First-principles data

cuspidine (Ca₄F₂O₇Si₂), dysprosium atom occupying a calcium lattice site, Wyckoff 4e, x = 0.03, y = 0.08, z = 0.32 by r2SCAN with HSE06 band edges -> spectral width of the emission at room temperature (h⁺ capture, initial q = 0) 0.70 eV
triclinic Al₁₇N₃O₂₁ (space group P1, no. 1), nitrogen-on-aluminum antisite defect, Wyckoff position 1a (0.74, 0.37, 0.51) by r2SCAN with HSE06 band edges (remark: further charges may be stable) -> E_ZPL (hole capture, initial charge -1) 3.24 eV, relaxation energy E_rel (hole capture, initial charge -1) 1.62 eV, mean energy of the phonons coupled to hole capture by a centre of charge -1 97 meV, lower bound on the Huang–Rhys factor S for hole capture in charge state -1 16.6, classical barrier ΔE_b for non-radiative hole capture in the -1 charge state 0.41 eV, luminescence peak if a centre of charge -1 captures a hole radiatively 1.62 eV